formula; symmetry; case; method; remark; result; experiment
ordered TlAuSe1.5S0.5; Amm2, no. 38; -; PET-OMat-S (machine-learned potential); -; cell volume per atom 28.0 Å^3/atom; -
Mo3Ti5; P4/mmm, no. 123; -; PBEsol; -; cell volume per atom 15.8 Å^3/atom; -
InGa2AlSb4; I-4; -; r2SCAN+D3(BJ); -; theoretical direct band gap 0.674 eV; -
AlTlZnS4; I-4, no. 82; -; PBEsol; -; "isotropic shear modulus μ (Hill approximation) 21.44 GPa; Young's modulus (Voigt–Reuss–Hill average) 54.51 GPa; C11 59.38 GPa; C12 39.21 GPa; C13 26.74 GPa"; -
Zn4Cd3Se7; R3, no. 146; -; PBEsol; -; average electron effective mass 0.07 mₑ; -
Zn2CsBO3Cl2; R32, no. 155; biaxially strained by -1.5% in the (0001) plane; SevenNet-0 (machine-learned potential); without LO-TO splitting; highest phonon wavenumber at q = 0 (without LO–TO splitting) 1233 1/cm; -
NiCuV; P-6m2, no. 187; lattice fixed to that of VPtNi; r2SCAN; doubtful; magnetic moment per atom 0.10 μB/atom; -
PtNb2; P4/nmm, no. 129; -; HSEsol; -; theoretical E_gap 0.00 eV; PtNb2 (P42/mnm): band gap 0 eV (a metal, no gap)
MoN2F4; P-1; +0.8% uniaxial strain along [100]; r2SCAN+rVV10; -; "longest F bond length in the first coordination shell 2.080 Å; average lateral strain -0.195 %"; -
AgSr4; Pm-3m, no. 221; -; WC; -; lowest q = 0 optical phonon frequency ν_opt (minus sign if imaginary) 42.15 1/cm; -
Al3CoSc3Ge2; P-62m, no. 189; biaxially strained by +1.5% in the (10-10) plane, cell otherwise fixed; SevenNet-l3i5 (machine-learned potential); -; "strain energy 5.396 meV per atom; average of the two in-plane principal stresses (tension taken as positive) 3.273 GPa"; -
L12 TiNi3; Pm-3m; -; PBEsol; -; electronic DOS in a window of about ±0.4 eV centered on the Fermi energy 0.793 states/eV per atom; -
YSc2AlInN5; Cm; -; LDA; -; theoretical E_gap 0.88 eV; -
Ni2Co3Pd; P-6m2; -; r2SCAN+rVV10; -; cell volume per atom 11.4 Å^3/atom; -
ordered Ga0.625Al0.375Te0.125Se0.875; P3m1, no. 156; biaxially strained by -1.5% in the (0001) plane; r2SCAN+D3(BJ); -; strain perpendicular to the (0001) plane 0.811 %; -
ordered Mg0.5Cd0.5Se; P21/m, no. 11; -; GW (G0W0@r2SCAN); -; theoretical direct band gap 2.107 eV; -